Simulation summary

| Compound | Space group | System | Theory | Remark | Electron affinity [eV] |
|---|---|---|---|---|---|
| titanium(IV) sulfide | #12 | isolated sheet, 2-layer | HSE06+D3(BJ) | doubtful: this k-mesh is coarse for a metal | 5.6 |
| Fr2SnI4 | - | (100) film, about 12 Å thick (on the ordered crystal's own axes), with Br for the outermost I | SCAN+rVV10 | - | 3.2 |
| lanthanum yttrium sulfide | #11 | (110) slab, 10.6 Å thin film | HISS | - | 4.1 |
| MgTl2SiSe4 | I-42m | (100) surface, 11.9 Å film | AM05 | - | 4.8 |
| CoTeI | #12 | isolated sheet, 3-layer | LDA+U | - | 4.5 |
| SrMgSi | #62 | (100) slab, 7.7 Å thin film | TASK | - | 2.3 |
| PtSe4 | #14 | isolated sheet, 1-layer slab | HSE06+D3(BJ) | doubtful | 4.9 |
| WSi2O6 | #15 | (001) slab, 4.8 Å thin film | TASK | - | 4.8 |
| ScAlN2 | P3m1 | (11-20) surface, 5.0 Å film | HSE06 | - | 2.1 |
| Mg2ZnN2 | #139 | (110) slab, 8.8 Å thin film | HSE03 | - | 3.1 |
| calcium dioxide | #71 | (001) slab, 13.7 Å thin film | LDA | - | 2.4 |
| Ba4GeBr4 | #12 | (110) slab, 13.5 Å thin film | HSE06 | - | 2.0 |
| Mg2Zn2S3Te | #8 | (010) slab, 10.0 Å thin film | r²SCAN | - | 3.1 |
| RhSbS3 | #11 | isolated sheet, 1-layer slab | r2SCAN+D3(BJ) | - | 4.7 |
| MgCdHgS3 | - | (010) film, about 8 Å thick ({100} on the underlying tetragonal axes) | PBEsol | - | 4.4 |
| TlGeSbBr6 | P312 | (11-20) surface, 10.7 Å film | r²SCAN | - | 4.0 |
| PuOBr | P4/nmm | (100) surface, 4.0 Å film | PBEsol+U | - | 3.4 |
| CsKO | #12 | (001) slab, 6.8 Å thin film | PBEsol | - | 1.3 |
| Cs2HgSnTe4 | #121 | (100) slab, 9.0 Å thin film | HISS | - | 3.6 |
| SnZrO3 | #148 | isolated sheet, 1-layer slab | LDA | - | 2.8 |
| InGeTe | #166 | isolated sheet, 2-layer | r2SCAN+rVV10 | - | 5.0 |
| Sc4BBrCl4 | C2/m | (010) surface, 3.6 Å film | HSE06 | - | 2.4 |
| KMoPO5Cl | P4/nmm | (100) surface, 12.9 Å film | HSE06 | - | 3.9 |
| BiSbSeTe2 | #160 | isolated sheet, 1-layer slab | rev-vdW-DF2 | doubtful | 5.0 |
| InGa3Se3S | - | neutral Ga antisite on the In site (GaIn) in a sheet, periodic cell with 32 atoms | HSE06 | - | 3.8 |
| HgTl4S2 | #2 | (100) slab, 11.6 Å thin film | r²SCAN | - | 3.1 |
| caesium hexafluoroplatinate(IV) | #164 | (11-20) slab, 6.2 Å thin film | HSE03 | - | 2.5 |
| RbAgF2 | #166 | (10-10) slab, 3.5 Å thin film | HSE03 | - | 2.3 |
| MgZn3SSe3 | Cm | (010) surface, 4.0 Å film | LDA | - | 3.4 |
| ordered NiSe0.5S1.5 | #164 | isolated sheet, 1-layer slab | MS1 | - | 5.0 |
| KBiSTe | #160 | (11-20) slab, 8.6 Å thin film | r²SCAN | - | 2.7 |
| Y2SnTe4 | #12 | (001) slab, 20.3 Å thin film | HSE12s+SOC | - | 4.4 |